Simulation summary

When the manganese palladium arsenide MnPdAs [P-62m] is calculated with r²SCAN, the states at the Fermi level is 0.29 per eV per atom.

We ran r²SCAN on Ba3Au8Sn3 [C2/m] and found that its states at the Fermi level is 0.41 per eV per atom.

We ran r²SCAN on TiPt2Au [P4/mmm] and found that its states at the Fermi level is 0.39 per eV per atom.

We ran r²SCAN+rVV10 on TaVSe4 [C2/m] and found that its states at the Fermi level is 0.19 per eV per atom.

When the calcium palladium copper antimonide Ca2PdCuSb2 [P-6m2] is calculated with r²SCAN, the states at the Fermi level is 0.28 per eV per atom.

When the Ba-Ag-Ga compound Ba3Ag2Ga4 [C2/m] is calculated with r²SCAN, the states at the Fermi level is 0.55 per eV per atom.

When the barium nickel germanide Ba3Ni4Ge4 [Immm] is calculated with r²SCAN, the states at the Fermi level is 0.65 per eV per atom.

When the Mg-In compound Mg2In [P-62m] is calculated with r²SCAN, the states at the Fermi level is 0.32 per eV per atom.

When the V-Ni-Pt compound VNi6Pt2 [C2/m] is calculated with r²SCAN, the states at the Fermi level is 0.90 per eV per atom.

We ran r²SCAN on the lanthanum ruthenium tin phosphide LaRu2SnP [P4/nmm] and found that its states at the Fermi level is 0.70 per eV per atom.

When the tin molybdenum oxide SnMoO2 [P2/c] is calculated with r²SCAN+U+rVV10, the states at the Fermi level is 0.12 per eV per atom.

When the Hf-Fe-Ni compound Hf6Fe5Ni [Immm] is calculated with r²SCAN, the states at the Fermi level is 0.41 per eV per atom.

When the lanthanum ruthenium telluride La6RuTe5 [C2/m] is calculated with r²SCAN+rVV10, the states at the Fermi level is 0.47 per eV per atom.

When the rubidium sodium cadmium fluoride Rb2NaCdF6 [Fm-3m] is calculated with r²SCAN, the states at the Fermi level is 0.61 per eV per atom.

When Rh3S8 [P21/c] is calculated with r²SCAN, the states at the Fermi level is 0.36 per eV per atom.

We ran r²SCAN on the manganese iron germanide Mn5FeGe3 [P63/mcm] and found that its states at the Fermi level is 0.59 per eV per atom.

When the yttrium titanium manganese germanide YTiMnGe2 [I-4m2] is calculated with r²SCAN, the states at the Fermi level is 0.44 per eV per atom.

When Sc6SnGe2Te3 [C2/m] is calculated with r²SCAN, the states at the Fermi level is 0.16 per eV per atom.

We ran r²SCAN on the Sr-Ag-Au compound SrAg3Au8 [R3m] and found that its states at the Fermi level is 0.23 per eV per atom.

When the Ba-Pd-Al compound Ba2Pd3Al9 [C2/c] is calculated with r²SCAN, the states at the Fermi level is 0.22 per eV per atom.

We ran r²SCAN on the vanadium ruthenium arsenide V2Ru5As [Pbam] and found that its states at the Fermi level is 0.37 per eV per atom.

We ran r²SCAN on the magnesium rhodium tin germanide Mg2Rh4SnGe [P4/mmm] and found that its states at the Fermi level is 0.39 per eV per atom.

When the actinium cobalt bromide Ac4CoBr5 [Immm] is calculated with r²SCAN+rVV10, the states at the Fermi level is 0.27 per eV per atom.

When the Nb-V-Pd compound NbVPd4 [C2/m] is calculated with r²SCAN, the states at the Fermi level is 0.51 per eV per atom.

When the La-Y-Mg-Au compound LaY2MgAu4 [R-3m] is calculated with r²SCAN, the states at the Fermi level is 0.62 per eV per atom.

When the Sr-Ca-Pd compound Sr3CaPd2 [C2/m] is calculated with r²SCAN+rVV10, the states at the Fermi level is 0.43 per eV per atom.

When the Y-Cu-Zn compound Y3Cu8Zn [R3m] is calculated with r²SCAN, the states at the Fermi level is 0.62 per eV per atom.

When the Sc-Mg-Ni compound ScMgNi10 [Pmmm] is calculated with r²SCAN, the states at the Fermi level is 0.77 per eV per atom.

When Ti2PdAl3 [P63/mmc] is calculated with r²SCAN, the states at the Fermi level is 0.52 per eV per atom.

We ran r²SCAN on the Rh-Pt-Au compound RhPtAu2 [P4mm] and found that its states at the Fermi level is 0.62 per eV per atom.

We ran r²SCAN on the Y-Pd-In compound Y4PdIn [F-43m] and found that its states at the Fermi level is 0.94 per eV per atom.

When the Y-Mg-Ga compound YMgGa2 [P4/mmm] is calculated with r²SCAN, the states at the Fermi level is 0.28 per eV per atom.